First-principles data

| Compound | Space group | Case | Theory | Remark | Result |
|---|---|---|---|---|---|
| cubic antiperovskite La3AlN | - | - | PET-MAD-S 1.6 (machine-learned potential) | - | volume 26.1 Å³ per atom |
| Zn2As2O7 | C2/m, #12 | -2% (010) biaxial strain | PBEsol | - | energy relative to the unstrained cell 4.123 meV/atom; mean in-plane stress, positive in tension -2.565 GPa |
| CoNiSi4 | C2/m, #12 | +3% (001) biaxial strain | PBE | doubtful: the average over energy may be far from the value at the Fermi level itself, and can even change the other way | density of states within about 0.4 eV of the Fermi level 0.200 states/eV per atom |
| GePbCSn | R3m | - | PBEsol | - | volume 22.3 Å³ per atom |